Q: What does transition-state theory on ωB97M-V//r²SCAN+rVV10 give for acetone adsorbed on amorphous Al2O3 film surface with an areal OH density of 7.2/nm² (1.11 nm² supercell, gas pressure 10 Pa) (remark: not checked against measurements; includes a surface proton's move; one patch of a glass that a learned potential made; the slab has a lower form)?
A: The log10(θ) at adsorption-desorption equilibrium for the intact molecule, 250 °C, reactions ignored is -3.6.

Q: What does transition-state theory on optB88-vdW//r²SCAN+rVV10 give for MoO2Cl2 adsorbed on a full inhibitor layer of butanethiol (bound by BuSH → C4H9S* + H*; 5.1 per nm²) on bare C54-phase TiSi2(001) (1.57 nm² supercell, gas pressure 10 Pa) (remark: not checked against measurements; the slab has a lower form; with estimated vibrations)?
A: The log10(θ) at adsorption-desorption equilibrium for the intact molecule, 400 °C, reactions ignored is -7.6.

Q: What does transition-state theory on ωB97M-V//r²SCAN+rVV10 give for tetrakis(dimethylamido)hafnium adsorbed on a full inhibitor layer of 2,2,6,6-tetramethyl-3,5-heptanedione (enol) (bound by Hthd + OH* → C11H19O2* + H2O; 1.4 per nm²) on amorphous SiO2 film surface with an areal OH density of 4.1/nm² (1.45 nm² supercell, gas pressure 10 Pa) (remark: not checked against measurements; one patch of a glass that a learned potential made; the reference layer relaxed to a lower form; the slab has a lower form; with estimated vibrations)?
A: The log10(θ) at adsorption-desorption equilibrium for the intact molecule, 250 °C, reactions ignored is -6.3.

Task: estimate the transition-state theory on r²SCAN+rVV10 result for HfI4 adsorbed on amorphous TiO2 with 4.1 OH per nm² (1.46 nm² cell, gas at 10 Pa) (remark: not checked against measurements; one patch of a glass that a learned potential made).
Answer: log10(θ) at adsorption-desorption equilibrium for the intact molecule, 250 °C, reactions ignored 0.0

Q: What does transition-state theory on r²SCAN+rVV10 give for (cyclopentadienyl)tris(dimethylamido)hafnium adsorbed on a full inhibitor layer of 1,2,4-triazole (bound by triazole → C2H3N3*; 3.8 per nm²) on bare Ru(0001) (1.57 nm² cell, gas at 10 Pa) (remark: not checked against measurements; with estimated vibrations)?
A: The log10(θ) at adsorption-desorption equilibrium for the intact molecule, 250 °C, reactions ignored is -6.7.

Task: estimate the transition-state theory on optB88-vdW//r²SCAN+rVV10 result for bis(tert-butylimido)bis(dimethylamido)molybdenum adsorbed on a full inhibitor layer of acetylacetone (enol) (bound by Hacac → C5H7O2* + ½ H2; 2.7 per nm²), less one molecule per cell, on bare tungsten(110) (1.48 nm² supercell, gas pressure 10 Pa) (remark: not checked against measurements; the inhibitors move aside, over an unknown barrier; with estimated vibrations).
Answer: log10(θ) at adsorption-desorption equilibrium for the intact molecule, 250 °C, reactions ignored -15.3

Task: estimate the transition-state theory on rev-vdW-DF2//r²SCAN+rVV10 result for HfCl4 adsorbed on a-Si2N2O surface with 1.7 NH2 nm⁻², 3.4 OH nm⁻² and 3.4 NH nm⁻² (1.18 nm² supercell, gas pressure 10 Pa) (remark: not checked against measurements; includes a surface proton's move; one patch of a glass that a learned potential made; the slab has a lower form).
Answer: log10(θ) at adsorption-desorption equilibrium for the intact molecule, 250 °C, reactions ignored 0.0

Task: estimate the transition-state theory on optB88-vdW//r²SCAN+rVV10 result for MoCl5 adsorbed on a full inhibitor layer of 2,2,6,6-tetramethyl-3,5-heptanedione (enol) (bound by Hthd → C11H19O2* + ½ H2; 1.3 per nm²), less one molecule per cell, on bare molybdenum(110) (1.54 nm² supercell, gas pressure 10 Pa) (remark: not checked against measurements; its electronic state is in doubt; with estimated vibrations).
Answer: log10(θ) at adsorption-desorption equilibrium for the intact molecule, 400 °C, reactions ignored 0.0